Calculated properties

Calculations on interstitial C in RuO2 (space group P42/mnm) (most stable site, C taken from diamond) with r2SCAN+rVV10 on rescaled r2SCAN geometries (remark: not checked against measurements; run without spin, though r2SCAN would give the crystal moments) yield a solution energy without ZPE correction of 2.66 eV.
With HSE06, we obtain for the Pd_{Hf} defect in monoclinic hafnium dioxide (charge -1, spin 1/2, about C1 symmetry, nucleus: O with 2 Hf at 1.99 to 2.06 Å and 1 Pd at 2.22 Å, 2.22 Å from the atom with the most spin) an isotropic hyperfine interaction with the oxygen-17 nucleus of -93.4 MHz, a ¹⁷O dipolar hyperfine coupling T (A∥ = a_iso + 2T) of -20.7 MHz, a quadrupolar coupling constant χ of oxygen-17 of -2.99 MHz, a ηQ of 0.35, an atomic spin population (Voronoi partitioning) of 0.130 electrons and a local s-channel spin population (PAW-sphere projection) of 0.012 electrons.
Calculations on Mg/Si co-substituted AlN in the layered hexagonal phase, kept flat, with cation-site fractions of 16.7% and 16.7%, respectively (epitaxial constraint: wurtzite-phase (0001), biaxial strain -2%, single quasirandom configuration, Al32Mg8Si8N48) with PBEsol (remark: not checked against measurements) yield an energy difference from the wurtzite film, E − E_film(wurtzite) of 541.1 meV per formula unit.
With HSE06, we obtain for a Ga vacancy near the Al2O3/As-terminated In0.5Ga0.5As(001) interface (site 8.3 Å inside In0.5Ga0.5As from interface 1, where the upper (001) face of In0.5Ga0.5As, terminated by As, meets Al2O3, with 4 As nearest neighbours) (remark: one site in one model; a metastable level; not converged with the cell's size; this method missed its lab check) a -2/-3 trap level above the In0.5Ga0.5As valence band edge of 0.51 eV, a depth of the (-2/-3) level below the In0.5Ga0.5As conduction band minimum of 0.01 eV, a (-2/-3) charge transition level above the a-Al2O3 VBM of 4.57 eV and an E_CBM(a-Al2O3) − ε(-2/-3) of 0.87 eV.
With LDA, we obtain for polar orthorhombic (Pca21) Hf0.5Zr0.5O2 with Y on 3.12% of the cation sites and F on 1.56% of the anion sites (stress-free, one quasi-random Zr16Hf15YO63F cell) (remark: not checked against measurements) a cell parameter a of 5.205 Å, a b-axis lattice constant of 5.007 Å and a cell parameter c of 5.027 Å.
Calculations on a random O atom in amorphous mixed oxide of indium, gallium and zinc in the atomic proportions 1:1:2 (defect-free) with LAK with a full core hole on r2SCAN geometries (remark: such values missed their lab check; a learned potential made the glass) yield an O K-edge XANES onset at 0.25 Mb (mean of the 3 sites with 1 In and 2 Zn nearest neighbours, broadened by 1 eV, energy scale aligned to the measured ZnO peak) of 531.41 eV, an O K-edge XANES onset at 0.25 Mb (mean of the 9 sites with 1 In and 3 Zn nearest neighbours, broadened by 1 eV, energy scale aligned to the measured ZnO peak) of 531.93 eV, an onset energy E_onset of the O K absorption edge at 0.25 Mb (average of the 3 sites with a first coordination shell of 4 Zn, 1 eV broadening, calibrated against the measured ZnO peak) of 532.10 eV, a mean O K-edge centroid energy for 64 sites (528–548 eV window, 1 eV broadening, calibrated against the experimental ZnO peak) of 538.51 eV, an O K-edge absorption centroid (528–548 eV, 1 eV broadening, calibrated to the measured ZnO peak, minimum over 64 sites) of 537.97 eV and a highest of 64 site-resolved oxygen K-edge absorption centroids (taken from 528 to 548 eV, spectra broadened by 1 eV and calibrated to the experimental ZnO peak) of 539.12 eV.
With PBEsol on HSE06 geometries, we obtain for V_{Ga}–Be_{Ga} in GaN (gallium(III) nitride) (charge -2, spin 1, about C1 symmetry, nucleus: Ga with 4 N at 1.92 to 1.96 Å, 5.23 Å from the atom with the most spin) a ⁶⁹Ga nuclear quadrupole coupling eQV_zz/h of 12.1 MHz and an atomic spin population (Voronoi partitioning) of -0.002 electrons.
Calculations on Bi on Si's site next to Te on Si's site in diamond cubic Si (space group Fd-3m) (net spin 0 μB at charge +1 and 1 μB at charge 0) with HISS (remark: it has rearranged away from the named sites; depends on the cell's size) yield a mass-weighted lattice relaxation ΔQ between the +1 and 0 charge states of 0.73 amu^½ Å and a largest atom displacement on changing charge state, +1/0 of 0.05 Å.
Calculations on the Ir_{B} defect in cubic boron nitride (atoms exchanged with reservoirs of the pure elements) with HSE06 (remark: a hybrid suits this metal reservoir poorly; not checked against measurements) yield an energy of formation for net charge -2 with the electron chemical potential at the VBM of 22.07 eV.
Calculations on the reaction N2H4* → 2 NH2* on Rh(111) precovered with 1.3 hfac per nm² (1.57 nm² cell, hfac: hexafluoroacetylacetonate) with RPBE//rev-vdW-DF2 (remark: not checked against measurements) yield a reaction energy with each species adsorbed separately of -0.96 eV.
With r2SCAN (VASP), we obtain for Ca substituting for Al at an intrinsic stacking fault (ISF) on (111) in AlN (aluminum nitride) (space group No. 216) (charge state -1) (remark: not checked against measurements; uncertain by about 0.02 eV from the potential step across the fault) a dopant segregation energy at the site closest to the fault plane, taken from the side of the polar fault with the lower dopant energy, negative values meaning segregation is favored of 0.184 eV and a minimum segregation energy over sites near the planar fault, for the side of the polar fault on which the defect has the lower energy, negative if bound to the fault of -0.085 eV.
Calculations on an extra Ag atom in PSG with P:Si = 1:8 (average of the lowest-energy sites of the cells) with r2SCAN+rVV10 on r2SCAN geometries (remark: not checked against measurements; the glass is a bond-switching model) yield an E(+/−) - E_VBM of 4.06 eV.
Calculations on cleavage fracture on (10-11) planes in TiB2 (titanium diboride) (space group No. 191) (AlB2 prototype, cleavage between planes spaced 1.36 Å, both surfaces ending in B) with r2SCAN yield a decohesion energy without relaxation at a separation of 1.05 Å beyond the equilibrium interplanar spacing of 4.729 J m-2, a decohesion energy without relaxation at a separation of 1.4 Å beyond the equilibrium interplanar spacing of 5.838 J m-2, a decohesion energy without relaxation at a separation of 1.9 Å beyond the equilibrium interplanar spacing of 6.568 J m-2, a decohesion energy without relaxation at a separation of 2.6 Å beyond the equilibrium interplanar spacing of 6.862 J m-2, a decohesion energy without relaxation at a separation of 3.6 Å beyond the equilibrium interplanar spacing of 6.980 J m-2 and a decohesion energy for complete rigid separation of 7.012 J m-2.
Calculations on an O atom (bonded to 3 Ga; 2.88 Å from the defect) at an O vacancy (charge +2; the missing O was bonded to 3 Ga; nearest metals Ga at 2.4 Å, Ga at 2.7 Å, Ga at 2.9 Å, Ga at 3.3 Å and Ga at 3.5 Å) in amorphous mixed oxide of indium, gallium and zinc in the atomic proportions 1:4:1 with HSE06 on r2SCAN geometries (remark: such values missed their lab check; a learned potential made the glass) yield a C_Q (e²qQ/h) of ¹⁷O of 4.79 MHz.
Calculations on the recoil ejection of GeO from the surface of bare buckled-dimer Ge(100)-p(2×2) + O (1.6 nm⁻²) (outward-normal kick to the whole GeO group incl. shared ligands, 3 Ge-Ge, 1 Ge-O and 1 O-Ge bonds to the surface, Ge 0.82 Å below the highest atom, 1.28 nm² cell, 0 K) with r2SCAN (remark: this method missed its lab check on differences between elements' cohesive energies) yield an energy to remove a neutral GeO fragment to infinity without any relaxation of 5.37 eV.
Calculations on an O atom (bonded to 2 In and 2 Ga at 1.90 to 2.62 Å) in amorphous mixed oxide of indium, gallium and zinc in the atomic proportions 3:1:1 (defect-free, melt-quenched sample 7) with r2SCAN (remark: such values missed their lab check; a learned potential made the glass) yield a C_Q (e²qQ/h) of ¹⁷O of 4.79 MHz and an asymmetry parameter η of the electric field gradient tensor of 0.44.